Calculated properties

Formula & Space group & Functional & Result \\
\hline
rhombohedral Ba₄NpS₆ & No. 167 & r²SCAN+rVV10 & Pugh's ratio B/G 1.86; longitudinal sound velocity 4.00 km s⁻¹; shear wave velocity 2.24 km s⁻¹; average sound velocity 2.49 km s⁻¹; Debye temperature θ_D 240 K; κ_L,min 0.49 W m-1 K-1 \\
hexagonal Sc₄InSbN₂ & No. 187 & r2SCAN & magnitude of the Sb quadrupole coupling constant 402 MHz; Sb NQR frequency ν_NQR (highest line) 121 MHz; V_zz at the N nucleus 0.15 ×10²¹ V/m²; η_Q(N) 0.00; magnitude of the N quadrupole coupling constant 0.074 MHz; N NQR frequency ν_NQR (highest line) 0.056 MHz \\
triclinic C₂₀H₁₆ClNO & No. 2 & r²SCAN+rVV10 & VB1–VB2 splitting 0.00 eV \\
MgTa5Ru6 & Immm & r2SCAN & per-atom electron population of the occupied Ta(5d) states 3.8; Ta 5d-band center vs. E_F (occupied states) -3.85 eV; per-atom electron population of the occupied Ru(4d) states 7.4; Ru 4d-band center vs. E_F (occupied states) -3.66 eV \\
tetragonal LiCd₂GaS₄ & No. 121 & r2SCAN & elastic stiffness constant C11 68.2 GPa; elastic stiffness constant C12 40.3 GPa; elastic stiffness constant C13 46.2 GPa; elastic stiffness constant C33 67.9 GPa; elastic stiffness constant C44 30.1 GPa; elastic stiffness constant C66 24.6 GPa \\
AgCoPtO4 & Imma & r²SCAN+U & per-atom electron population of the occupied Ag(4d) states 9.8; mean energy of the filled silver 4d states measured from the valence band edge -1.97 eV; per-atom electron population of the occupied Co(3d) states 7.2; mean energy of the filled cobalt 3d states measured from the valence band edge -2.60 eV; per-atom electron population of the occupied Pt(5d) states 7.7; mean energy of the filled platinum 5d states measured from the valence band edge -3.95 eV \\
orthorhombic K₂PdSe₂ & No. 71 & r²SCAN+rVV10 & mean Bader basin volume V_Bader of K 21.1 Å^3; mean Bader basin volume V_Bader of Pd 22.9 Å^3; mean Bader basin volume V_Bader of Se 33.5 Å^3 \\
Ni2NbAl & P63/mmc & r2SCAN & ħω_p 2.18 eV; RMS Fermi velocity 2.21 ×10⁵ m/s; electrical resistivity times electron MFP 26.7 ×10⁻¹⁶ Ω m²; smallest intraband plasma frequency 1.93 eV; Drude plasma energy (maximum over directions) 2.30 eV; ρλ product along the best axis 25.0 ×10⁻¹⁶ Ω m² \\
orthorhombic CrOF & No. 59 & r²SCAN+U+rVV10 & mean net atomic charge of Cr from Bader analysis 1.93 e; mean net atomic charge of O from Bader analysis -1.21 e; mean net atomic charge of F from Bader analysis -0.72 e \\
orthorhombic Sr₂HfO₄ & No. 55 & r2SCAN & VB1–VB2 splitting 0.00 eV \\
monoclinic BaNiPaSe₄ & No. 11 & r²SCAN+rVV10 & Pa 5f-band center vs. E_F (occupied states) -1.60 eV; per-atom electron population of the occupied Se(4p) states 4.6; Se 4p-band center vs. E_F (occupied states) -3.52 eV \\
HfZrV2As2 & I4mm & r2SCAN & real permittivity ε′ at 633 nm 4.5; imaginary part of the relative permittivity at 633 nm 25 \\
orthorhombic Cu₂AuZn₈ & No. 44 & r2SCAN & density of states at the Fermi level with spin-orbit coupling 0.22 per eV per atom \\
tetragonal Li₂InBr₃ & No. 115 & r²SCAN+rVV10 & VB1–VB2 splitting 0.79 eV \\
monoclinic Ba₂PtPuO₆ & No. 12 & HSE06 & computed band-gap energy 1.0 eV \\
orthorhombic Hf₂NiN & No. 63 & r2SCAN & mean net atomic charge of Hf from Bader analysis 1.70 e; mean net atomic charge of Ni from Bader analysis -1.40 e; mean net atomic charge of N from Bader analysis -2.01 e \\